Crystal, Space group, System, Functional, Remark, Result
SiCl4 adsorbed on bare amorphous InGaZnO4, -, "coverage 0.86 per nm², reacted: split into SiCl3 (on O and Zn) and Cl (on Ga), 1 Si-Cl bond opened", rev-vdW-DF2//r2SCAN+rVV10, "not checked against measurements; one small patch, and a learned potential made the glass; other products may be lower", reactive adsorption energy from the gas (negative if exothermic) -2.66 eV
bare W(110) surface, -, "reaction Hf(OiPr)4 → Hf(OiPr)3* + OiPr* (Hf(OiPr)4 = tetraisopropoxohafnium) at a full inhibitor layer of (dimethylamino)trimethylsilane (bound by SiMe3(NMe2) → SiC5H14N* + ½ H2; 2.0 per nm²), 1.48 nm² periodic slab, gas held at 10 Pa", transition-state theory on r2SCAN+rVV10, "not checked against measurements; the inhibitors move aside, over an unknown barrier; with estimated vibrations", log10 of the prefactor of the reaction from the adsorbed state in s⁻¹ (250 °C) 10.3; log10 of the rate constant of the reaction from the adsorbed state in s⁻¹ (250 °C) -18.0
B2 ruthenium monoaluminide, Pm-3m, Pt_Al, r2SCAN, not checked against measurements, relaxation volume 3.5 Å³; slope of the formation energy with tensile biaxial strain in the (001) plane -52 meV/%; slope of the formation energy with tensile strain under uniaxial stress along [100] -18 meV/%
reaction Ru(tmm)(CO)3(g) + 6 Al(CH3)3(g) → RuAl6(s) + CH3CCH(g) + 1/2 C2H2(g) + 3 CO(g) + 1/2 H2(g) + 18 CH3(g), -, tmm: trimethylenemethane, ωB97M(2) with measured sublimation enthalpies and rev-vdW-DF2's formation energy of the solid, the same calculation in ωB97M-V missed its lab check, reaction enthalpy at 298 K 33.70 eV
Ir(CH2CHCH2) adsorbed at the (011) face of IrSi with Si termination (axis convention b < a < c), -, -, rev-vdW-DF2, -, net Bader charge on the adsorbate -0.46 e; work function change on adsorption (one adsorbate per 1.57 nm²) -0.33 eV; highest harmonic wavenumber of the adsorbate 3114 cm-1
"stepped silicon (001)-(2×1) surface, rebonded SB edge structure, all other surface sites capped by H", -, "reaction C2H2(g) → C2H2* (addition to dangling bonds; one C atom bonds to each site) at the two atoms of the upper terrace's last dimer (bare Si and bare Si), A = 4.73 nm² per surface cell", HSE06-D3(BJ)//r2SCAN+rVV10 with a CCSD(T) cluster correction, not checked against measurements, reaction energy (from the separated reactants to the product) -2.86 eV
quartz (silicon(IV) oxide), P3221, "Ag_i, each chemical potential set to the energy per atom of the pure element", rev-vdW-DF2 with HSE06 band edges, a lower state may be missing; not checked against measurements, formation energy with Fermi level in mid gap 2.65 eV; most stable charge with Fermi level in mid gap 1 e
"Si-substituted Pca2₁ Hf0.5Zr0.5O2, 6.25% of cation sites", -, "(001)-oriented film at -2% epitaxial strain, biaxial, one Hf15Zr15Si2O64 special quasirandom structure, uniform switching in which polar layers become spacers and vice versa", r2SCAN+rVV10, this method missed its lab check; real films switch at far lower fields, intrinsic coercive field from the path's steepest slope (forward) 8.2 MV/cm; intrinsic coercive field from the path's steepest slope (backward) 9.4 MV/cm
zinc-blende Ge0.5Si0.5, -, Ca_Si, G0W0@r2SCAN + r2SCAN relaxation energies, a charge may not be stable; not converged with the cell's size; not checked against measurements, transition level above valence band (-1/-2) 0.78 eV
formation of Si(OH)2(PH2)(SiH3) and SiH4 from H2O and Si(OH)(PH2)(SiH3)2 in aqueous solution, -, "undissociated solutes at 1 mol L⁻¹ in pure water, no explicit solvent molecules", ωB97M-V/C-PCM//B3LYP-D4, checked against only a few measurements, Gibbs energy of reaction at 25 °C -111.3 kJ/mol
monoclinic zirconium(IV) oxide, -, "Na_i diffusion, path: the lowest for long-range travel within one plane, charge +1", HSE06, a rival form or path lies close; not checked against measurements, lowest principal value of the saddle's elastic dipole less the ground state's orientation average (positive if it expands the crystal) -1.6 eV; middle principal value of the saddle's elastic dipole less the ground state's orientation average (positive if it expands the crystal) 12.7 eV; highest principal value of the saddle's elastic dipole less the ground state's orientation average (positive if it expands the crystal) 18.2 eV
pair of neutral Sc and Tc atoms in vacuum, -, "lowest potential curve found, separated-atom asymptote set to zero", scalar-relativistic PBE0, not checked against measurements, interaction energy (1.2 Å apart) 35.78 eV; interaction energy (1.3 Å apart) 19.77 eV; interaction energy (1.4 Å apart) 9.901 eV; interaction energy (1.5 Å apart) 4.081 eV; interaction energy (1.6 Å apart) 0.927 eV; interaction energy (1.8 Å apart) -1.869 eV
aluminium nitride, -, "Ta_i, direction-averaged, q = +5, n_def = 1e20 cm⁻³, carrier-phonon scattering not included", r2SCAN + T-matrix and Boltzmann transport, this method missed its lab check on dopants that give free carriers; the defect's scattering is probably a little low, lattice thermal conductivity at 300 K (free paths limited by boundaries to 20 nm) 19.8 W/(m K); lattice thermal conductivity at 300 K (free paths limited by boundaries to 100 nm) 32.6 W/(m K); lattice thermal conductivity at 300 K (free paths limited by boundaries to 1000 nm) 45.4 W/(m K)
NH2NH adsorbed on Mo(110) precovered with 10.7 F per nm², -, 1.12 nm² cell, rev-vdW-DF2, the layer has a lower arrangement that the search missed, net Bader charge on the adsorbate -0.32 e; work function change on adsorption -0.62 eV; highest harmonic wavenumber of the adsorbate 3347 cm-1
otherwise H-saturated Ge(110), -, "reaction SiH2Cl* + H* → SiH2* + HCl(g) (elimination from an adsorbed fragment; the group's Cl leaves with the other site's H) at two bonded surface atoms (Ge-SiH2Cl and Ge-H), A = 1.36 nm² per surface cell", RPBE//r2SCAN+rVV10, not checked against measurements; other bonds change too, "reverse barrier (from the adsorbed products) 0.21 eV; overall barrier (largest rise from any state to a later one, desorption included) 1.95 eV"
"HF-covered MgO(100) (5.7 HF/nm², initially bare)", -, surface area of 1.41 nm² per cell, r2SCAN+rVV10, "a rebuilt layer, which a real surface needn't reach", highest occupied level of the slab's upper half (relative to vacuum) -5.04 eV; lowest unoccupied level of the slab's upper half (relative to vacuum) -0.82 eV
a-HfO2 (6.7 OH/nm²), -, "reaction O-H* + HfCl4 → O-HfCl3* + HCl at a full inhibitor layer of 3-hexyne (bound by hexyne + H* → C6H11*; 2.5 per nm²), A = 1.19 nm² per cell", r2SCAN+rVV10, not checked against measurements; includes a rearrangement of the surface; one patch of a glass that a learned potential made, "transition-state energy (relative to the separated reactants) -0.38 eV; activation barrier (from the adsorbed state) 1.18 eV; shift of the transition-state energy by the inhibitor (inhibited less uninhibited surface, each at its best site) 1.26 eV; reaction energy (from the separated reactants to the adsorbed products) -0.52 eV; reaction energy (from the separated reactants to the separated products) -0.29 eV"
reaction Ru(C6H6)* + O* → Ru(cyclo[CCHCHCHCHCH])* + OH* on Ru(10-15), -, -, optB88-vdW//rev-vdW-DF2, this method puts whole depositions too far uphill, reaction energy (each species adsorbed separately) 0.49 eV
"thermal ALD of RuSi on Ru/Si-terminated CsCl-type RuSi(110) from Ru(tmm)(CO)3, then SiH3N(CH3)2", -, "doses: 10 Pa for 2 s then 100 Pa for 10 s, with 5 s purges, tmm: trimethylenemethane", a mean-field microkinetic model on RPBE//rev-vdW-DF2 (worse than guessing on published processes), "this model missed its lab check; the model has no sink for the precursor's carbon, so any that stays limits growth; no growth of RuSi, with solid C favoured; that may be false, as this functional puts deposition too far uphill", net Ru growth per cycle (100 °C) 0.00 atoms/nm²; net Si growth per cycle (100 °C) 0.00 atoms/nm²
polar orthorhombic (Pca21) Hf0.5Zr0.5O2 with Mo on 12.5% of the cation sites and compensating vacancies on 6.25% of the cation sites, -, "stress-free, one quasi-random Zr14Hf12Mo4O64 cell, uniform polarization reversal through the tetragonal structure", r2SCAN, not checked against measurements; the tetragonal structure is distorted, "switching barrier 73.6 meV per formula unit; energy of the reversed state relative to the start, with the dopants left in place 27.2 meV per formula unit; spontaneous polarization (half the charge switched along c) 31.1 μC/cm²"
gas-phase reaction SiH2(OH)⁻ → SiH(OH)⁻ + H, -, -, ωB97M-V//ωB97X-D3(BJ), not checked against measurements, dissociation energy at 0 K 3.24 eV
Rh(CH3C(O)CHC(CH2)O)(acac)2 adsorbed on Rh(211), -, acac: acetylacetonate, r2SCAN+rVV10//rev-vdW-DF2, the same calculation in rev-vdW-DF2 missed its lab check; the slab's lower magnetic state isn't used, "formation energy (against Rh(s), CH4(g), H2O(g) and H2(g)) 13.71 eV"
a-InGaZnO (In:Ga:Zn = 5:1:3), -, "no defects, quench #4", HSE06 ΔSCF on r2SCAN geometries, such values missed their lab check; a learned potential made the glass, change in the mean binding-energy difference O 1s less In 3d (relative to crystalline In2O3) 0.06 eV; change in the mean binding-energy difference O 1s less Ga 2p (relative to crystalline β-Ga2O3) -0.40 eV; change in the mean binding-energy difference O 1s less Zn 2p (relative to crystalline ZnO) -0.50 eV
α-aluminum(III) oxide, R-3c, "Ge_Al–v_O, charge -2, spin 1/2, about C1 symmetry, nucleus: O with 4 Al at 1.84 to 2.19 Å, 3.3 Å from the atom with the most spin", DD-PBE0 on HSE06 geometries, -, isotropic ¹⁷O hyperfine coupling a -42.2 MHz; axial ¹⁷O hyperfine coupling b (A∥ = a + 2b) -4.46 MHz; quadrupole coupling eQVzz/h of ¹⁷O 2.28 MHz; net spin on the atom (in its Voronoi cell) 0.041 electrons